Task: estimate the B3LYP-D4/C-PCM result for the aqueous cleavage of the Si-Si bond of SiH2(NH2)-SiH3 (a cluster model of silicon-rich nitride) by water (associative mechanism, in pure water, 3 extra water molecules treated explicitly) (remark: this method missed its lab check).
Answer: free energy rise between the two structures that determine the ωB97M-V barrier (25 °C) 68.3 kJ/mol

Task: estimate the PBE0-D3(BJ)//ωB97X-D3(BJ) result for the gas-phase abstraction reaction of O atoms with Ta(CH3)3Cl2 to give Ta(CH2)(CH3)2Cl2 and OH (remark: the same calculation in ωB97M-V missed its lab check on activation energies; the saddle lies below the separated products).
Answer: 298 K activation enthalpy for the triplet channel measured from the separated-reactant asymptote -134.5 kJ/mol

Q: What does r2SCAN-D4/SMD//B3LYP-D4 give for the aqueous cleavage of the Zr-O bond of Zr(OH)3-OZr(OH)3 (a cluster model of ZrO2) by H2O2 (keeping its O-O bond) (3 further explicit waters, etchant at 1 mol/L, a path on which the metal first binds the new group) (remark: this method missed its lab check; the metal has fewer neighbors than in many solids, so may react far more easily than its film; the metal may hold too few waters; ωB97M-V's barriers on metals are below measured ones; forms with a further bridge, which can be much lower, were left out)?
A: The effective activation Gibbs energy at 25 °C (maximum rise above the lowest preceding minimum, reactants included) is 48.7 kJ/mol and the base-10 logarithm of the per-bond Eyring rate in s⁻¹ at 25 °C and an etchant concentration of 1 mol L⁻¹ is 4.3.

Q: What does PBEsol on r2SCAN geometries give for Li migration by the vacancy mechanism in NbB2 (space group P6/mmm) (on Nb's site, paired with a vacancy of Nb) (remark: the same calculation in r2SCAN missed its lab check)?
A: The E_a for diffusion at constant c_v is 6.15 eV.

Q: What does r²SCAN give for an O atom (bonded to 1 In and 2 Ga; 3.55 Å from the defect) at interstitial H (charge -1; as a hydroxyl; nearest metals Ga at 2.3 Å, Ga at 2.4 Å, In at 2.7 Å, In at 2.8 Å and In at 3.0 Å) in amorphous oxide with a metal composition of In:Ga:Zn = 2:3:1 (remark: such values missed their lab check; a learned potential made the glass; metals trap two of the electrons, and in HSE06 such forms are almost never as stable as charge +1; includes a lasting rearrangement of the glass)?
A: The C_Q (e²qQ/h) of ¹⁷O is 4.32 MHz and the quadrupolar asymmetry parameter η_Q is 0.76.

Q: What does r2SCAN on HSE06 geometries give for a chlorine–lanthanum defect pair (ClO–LaAl) in corundum (Al2O3) (charge 0, spin 1/2, about C1 symmetry, nucleus: Al with 5 O at 1.79 to 1.95 Å and 1 Cl at 2.25 Å, 3.4 Å from the atom with the most spin) (remark: this charge is never the stable one)?
A: The Voronoi spin population of the atom is 0.013 electrons.

Q: What does r2SCAN with HSE06 band edges give for interstitial Au in Ga3AlP4 (space group P-43m) (an ordered alloy) (remark: a lower state may be missing; such peaks were too low in GaN)?
A: The peak emission energy E_em for hole capture at charge -1 (if radiative) is 1.21 eV.

Task: estimate the LAK on r2SCAN geometries result for an O atom (bonded to 2 In and 2 Zn; 2.67 Å from the defect) at interstitial H (charge -1; as H on metal; nearest metals Zn at 1.7 Å, In at 2.0 Å, Zn at 2.7 Å, In at 2.8 Å and Zn at 2.9 Å) in amorphous In-Zn oxide (In:Zn = 1:2) (remark: such values missed their lab check; a learned potential made the glass; usually not the lowest form at this charge; includes a lasting rearrangement of the glass).
Answer: C_Q (e²qQ/h) of ¹⁷O -3.75 MHz

Q: What does harmonic transition-state theory on RPBE//rev-vdW-DF2 give for the reaction SiH3N(CH3)2* → N(CH3)2* + SiH3* on Si-terminated C54-TiSi2(111) precovered with 8.8 Si per nm² (supercell area of 1.36 nm²) (remark: the reactant is unbound in this method, so this means little)?
A: The log10 of the forward rate constant in s⁻¹ at 200 °C is 5.5, the log10 of the forward rate constant in s⁻¹ at 300 °C is 6.6 and the log10 of the forward rate constant in s⁻¹ at 400 °C is 7.4.

Q: What does rev-vdW-DF2//r2SCAN+rVV10 give for the reaction ZrCl4 → ZrCl3* + Cl* (dissociative adsorption) on bare alpha-quartz SiO2 (0001) with bridging-oxygen (siloxane) termination (cell area 1.44 nm²) (remark: r2SCAN+rVV10 missed its lab check on barriers; may be largely strain)?
A: The intrinsic activation energy (adsorbed state to transition state) is 3.70 eV, the transition-state energy relative to the separated reactants is 3.33 eV and the overall kinetic barrier (largest E_later − E_earlier over all pairs of states) is 3.71 eV.

Task: estimate the LAK on r2SCAN geometries result for InAlP2 (P-4m2) doped with carbon to 6.8×10²⁰ cm⁻³ (6.25% of the indium sites) (ordered-alloy crystal, periodically repeated neutral dopant, fixed undoped r2SCAN cell, mirror-only (m) site, no spin–orbit coupling) (remark: not checked against measurements; another form is close in energy, and other methods may prefer it).
Answer: theoretical mean energy of the second-lowest majority-spin impurity band in the gap above the valence band edge 2.16 eV, theoretical second-lowest majority-spin in-gap impurity band bottom above the VBM 1.98 eV, theoretical top edge of the second-lowest spin-majority impurity band in the band gap relative to the valence band maximum 2.24 eV, filling of the second-lowest majority-spin impurity band in the gap 0.0 %, percentage of the second-lowest majority-spin gap impurity band residing on the C atom 13 % and 2nd-lowest majority-spin in-gap IB weight on C's neighbors 29 %

Task: estimate the r²SCAN result for a C vacancy near the interface of SiO2 on 4H-SiC(11-20) (0.7 Å into the 4H-SiC from interface 1, at a site bonded to 4 Si) (remark: one site in one model; shallow levels aren't counted; the defect moves or rebonds away from this site; includes a wider rearrangement of the stack).
Answer: thermodynamically stable charge state with E_F at the 4H-SiC valence band maximum 2 e and q(E_F = E_C), 4H-SiC -2 e

Q: What does r²SCAN give for Ru at the Σ9 (114)[1-10] symmetric tilt grain boundary in bcc W (W-site substitution, solute areal density 1.17 nm⁻²)?
A: The d_min(Ru-W) is 2.52 Å, the Bader charge on the ruthenium solute is -1.03 e and the segregation-induced normal expansion of the grain boundary, relative to the undecorated boundary is -0.05 Å.

Q: What does PBEsol give for La/N co-doped BaTiO3 perovskite (1 La replacing Ba and 1 N replacing O per 8 f.u.) (energetically preferred among the configurations studied, no residual stress, space group No. 8 (Cm), a ≤ b ≤ c (pseudocubic), monodomain at 0 K with strain held fixed) (remark: the same calculation in r2SCAN+rVV10 missed its lab check; the cell is polar, so this may be a frozen ferroelectric's response)?
A: The mean static relative permittivity is 99.7, the static k-value in the a direction is 123, the zero-frequency dielectric constant for E ∥ b is 123 and the static permittivity ε_c is 52.3.

Task: estimate the PBEsol with a finer k-mesh on r2SCAN+rVV10 geometries result for a capacitor at V = 0 (film: wurtzite AlN (0001), both electrodes: RuO2 (101) with O termination) (8 cation planes thick, rutile RuO2 strained to fit the film, single domain, polarized from bottom to top, with one N moved from the film's outermost layer into the electrode at the top interface, one per 50 Å², neutral cell) (remark: not checked against measurements; an electrode reconstructed).
Answer: energy to transfer that N atom into the electrode 5.99 eV

Q: What does ωB97X-D3(BJ) give for the saddle point for the gas-phase VCl4 + CH3OH → V(CH3O)Cl3 + HCl protonolysis reaction (doublet pathway)?
A: The bond-forming H···Cl distance is 1.50 Å and the H–Cl Mayer bond order (forming bond) is 0.58.

Task: estimate the optB88-vdW//rev-vdW-DF2 result for Cl on TaSi2(10-12), Si-terminated and precovered with 9.2 Cl adatoms/nm² (supercell area of 1.53 nm²) (remark: the same calculation in rev-vdW-DF2 missed its lab check on clean surfaces; the surface itself rearranges; the layer rearranges into a higher form than its reference, and a lower one may exist; an adsorbed state may be short-lived; the layer has a lower arrangement that the search missed; may include a further rebuilding of the surface; the layer is metastable).
Answer: adsorption energy E_ads (negative = bound) -2.48 eV and adsorption energy penalty vs. the clean surface (positive = weaker binding) 1.08 eV

Task: estimate the rev-vdW-DF2 result for an ordered monolayer of the carboxylic acid C9H18O2 (R-COOH → RCOO* + H*, R = octyl, H* on a surface anion) on unmodified ZrO2(001) in the monoclinic phase (molecular coverage 3.73 nm⁻², 1 per periodic cell) (remark: not checked against measurements; the surface may rebuild to a lower form; includes a rearrangement of the surface).
Answer: reaction energy per molecule relative to the uncoated surface and gas-phase molecules (negative = favorable) -2.82 eV and energy change per unit area on reaction of the gas with the uncoated surface (negative if energy is released) -10.5 eV/nm²

Task: estimate the PBEsol ΔSCF on r2SCAN+rVV10 geometries result for a surface O atom (bonded to 3 Zn, and to In of the adsorbate; 0.1 Å below the adsorbate-free surface's top heavy atom) beside the adsorbed product of the step O-H* + InEt3 → O-InEt2* + C2H6 on hydroxylated wurtzite ZnO(0001), with 5.6 bridging OH per nm² (coverage 0.92 per nm²) (remark: its lab check passed, but had no case like this; the slab has an unscreened polarization field; the slab's own field lowers the top's lines by roughly 0.2 eV against the substrate's; the product may have lower forms).
Answer: O 1s core ionization energy (relative to the vacuum level of the surface with no adsorbate, calibrated using one experimental peak) 532.66 eV and O 1s chemical shift referenced to the substrate's own O 1s line -0.87 eV

Task: estimate the r²SCAN result for an O atom (bonded to 2 In and 1 Zn at 1.97 to 2.20 Å) in amorphous oxide with a metal composition of In:Ga:Zn = 3:1:1 (pristine structure from quench run 5) (remark: such values missed their lab check; a learned potential made the glass).
Answer: C_Q (e²qQ/h) of ¹⁷O -4.14 MHz and quadrupolar asymmetry parameter η_Q 0.81

Q: What does r2SCAN+rVV10 give for the reaction Cl* → Cl(g) (desorption of a radical) at a surface C atom on (110) surface of diamond covered with hydrogen except at the reaction site (H on an adjacent C, 1.07 nm² surface cell)?
A: The d_C-Cl of the breaking bond, before rupture is 1.95 Å.

Q: What does r2SCAN molecular dynamics give for the In primary knock-on atom (PKA) in ordered In0.5Ga0.5As (ZB with CuAu ordering, 4 As nearest neighbours, 144-atom cell, 0 K, PKA direction [-0.52 -0.3 1], 24° off the nearest-neighbour bond, straight-line miss distance 1.1 Å at the As atom 2.4 Å ahead) (remark: not checked against measurements; from the kinematics of one head-on collision with a free atom)?
A: The minimum incident H ion energy to transfer the threshold displacement energy (any surviving defect) is 475 eV, the minimum incident He ion energy to transfer the threshold displacement energy (any surviving defect) is 126 eV, the minimum incident B ion energy to transfer the threshold displacement energy (any surviving defect) is 52.1 eV, the minimum incident F ion energy to transfer the threshold displacement energy (any surviving defect) is 33.7 eV, the minimum incident Ar ion energy to transfer the threshold displacement energy (any surviving defect) is 21.4 eV and the minimum incident As ion energy to transfer the threshold displacement energy (any surviving defect) is 17.2 eV.

Q: What does r2SCAN+rVV10 on r2SCAN geometries give for the recoil ejection of ZnF from the surface of reconstructed a-InGaZnO4 surface with OH, further modified with 3.4 HF per nm² (kick along the outward normal to the entire ZnF group with the ligands it shares with neighbours, 3 Zn–O and 1 F–Zn surface bonds, Zn 1.29 Å beneath the top atom, cell area 1.16 nm², 0 K) (remark: not checked against measurements; a learned potential made the glass)?
A: The ΔE for removal of neutral ZnF to infinity (all atoms frozen) is 8.08 eV.

Task: estimate the r²SCAN result for Ga on N's site in Ta5N6 (space group P63/mcm).
Answer: Bader charge on Ga 0.75 e, local magnetic moment on Ga 0 Bohr magnetons, relaxation volume ΔV_rel 4.5 Å^3, shortest Ga-N interatomic distance 2.13 Å and shortest Ga-Ta interatomic distance 2.63 Å

Q: What does DD-RSH-CAM give for a silver substitutional on silicon (AgSi) in tetragonal HfSiO4 (space group No. 141)?
A: The PL band width W(300 K) for electron capture by the -1 state is 0.72 eV.

Task: estimate the optB86b-vdW result for an antiparallel bilayer of H-WTe2 on GaS in AbbA BaB stacking (stacking sequence read from the bottom up, capital letters denote anions, lattice-matched by strain) (remark: not checked against measurements; sensitive to the choice of valence shells).
Answer: interlayer spacing d (between the facing atomic planes) 3.314 Å

Task: estimate the r2SCAN on HSE06 geometries result for Fe on B's site in BN (space group F-43m) (charge -1, spin 2, about D2d symmetry, nucleus: N with 4 B at 1.56 to 1.59 Å, 3.0 Å from the atom with the most spin, mean of 8 alike).
Answer: ¹⁴N nuclear quadrupole coupling constant -0.19 MHz and Voronoi spin population of the atom 0.006 electrons

Q: What does TASK give for an O vacancy with added NH near the interface of amorphous SiO2 on amorphous InGaZnO4 (model 2) (0.5 Å into the amorphous InGaZnO4 from interface 1) (remark: one site in one model; a metastable level in HSE06; the glass itself may hold the carrier; the passivant doesn't stay bonded at the defect; includes a wider rearrangement of the stack; an unsure charge correction; the same calculation in HSE06 missed its lab check)?
A: The ε(+5/+4) − E_VBM, a-InGaZnO4 is 2.45 eV.

Q: What does rev-vdW-DF2 give for a parallel bilayer of CdI2-type CaBr2 sliding from AbC AbC to AbC BcA stacking (anion positions in capital letters, lowest atomic plane first) (remark: not checked against measurements; sensitive to the choice of valence shells)?
A: The interlayer binding energy (in AbC BcA stacking) is 10.31 meV/Å², the energy barrier for sliding out of AbC BcA stacking is 14.49 meV per unit cell, the sliding barrier per area (out of AbC BcA stacking) is 0.941 meV/Å², the interlayer slip barrier from AbC AbC stacking is 13.95 meV per unit cell and the peak interlayer shear stress (out of AbC BcA stacking) is 196 MPa.

Q: What does r2SCAN+rVV10 give for the reaction Ge-Ge + H2O → Ge-OH + H-Ge of one molecule with one Ge-Ge bond in GeSe with an amorphous structure (products, typical 2.47 Å Ge–Ge bond, attacked Ge bonded to 2 Se and 2 Ge, the Ge that leaves bonded to 2 Se and 2 Ge at 91°, 102° and 151° to the bond) (remark: a learned potential made the glass)?
A: The interatomic distance between the attacked and leaving germanium atoms is 3.46 Å, the d(Ge–O) between the attacked atom and the O from the molecule is 1.82 Å, the d(O_molecule–H_transferred) is 2.40 Å and the Ge···H distance (leaving atom to transferred atom) is 1.53 Å.

Q: What does r²SCAN give for a Ga atom (bonded to 4 O; to 5 O without the defect; 3.50 Å from the defect) at an O vacancy holding two H (charge 0; as two H on metals; the missing O was bonded to 2 In and 2 Ga; nearest metals Ga at 1.6 Å, Ga at 1.9 Å, In at 2.9 Å, In at 3.4 Å and In at 3.5 Å) in amorphous oxide with a metal composition of In:Ga:Zn = 3:2:1 (remark: such values missed their lab check; a learned potential made the glass; includes a lasting rearrangement of the glass)?
A: The ⁷¹Ga quadrupole coupling C_Q (eQV_zz/h) is 24.3 MHz and the quadrupolar asymmetry parameter η_Q is 0.29.

Q: What does detailed balance with unit sticking on optB88-vdW//rev-vdW-DF2 give for CH3N(CH3)CHCH2 adsorbate on NiAl(100), Al-terminated (remark: the same calculation in rev-vdW-DF2 missed its lab check on binding energies)?
A: The log10 of the rate constant for desorption in s⁻¹ at 200 °C is -6.9, the log10 of the rate constant for desorption in s⁻¹ at 300 °C is -2.4 and the log10 of the rate constant for desorption in s⁻¹ at 400 °C is 0.8.